Computed values

formula & space group & case & method & remark & result \\
\hline
Sn3Te2Se & P-3m1 & - & PET-OMat-S (machine-learned potential) & - & lowest optical phonon at the zone centre (negative if imaginary) -33.97 cm⁻¹ \\
Si4Sn & C2/m & - & r2SCAN & - & volume 23 Å³ per atom \\
BLa2NiZn & P4/mmm & - & LDA & - & volume 21 Å³ per atom \\
Ga2AlSbAs2 & C222 & - & r2SCAN+SOC & - & volume 20 Å³ per atom \\
LuCoIrGe2 & I-4m2 & - & r2SCAN-L & - & energy of formation -0.6 eV per atom \\
stannite Cu2MnSnSe4 & I-42m & +2% biaxial strain in the (001) plane & r2SCAN & - & density of states within about 0.2 eV of the Fermi level 0.042 states/eV per atom; spin polarisation near the Fermi level 57.16 %; largest spin moment on one atom 4.423 μB; energy relative to the unstrained cell 3.755 meV/atom; mean in-plane stress, positive in tension 1.262 GPa \\
GeMoRu & P-6m2 & - & SCAN & - & density of states within about 0.2 eV of the Fermi level 0.330 states/eV per atom; mean Fermi velocity 5.556 10⁵ m/s \\
AlGaIn2S4 & P1 & on the lattice of In2AlGaSe4 & PBEsol & without LO-TO splitting & top optical phonon 436 cm⁻¹ \\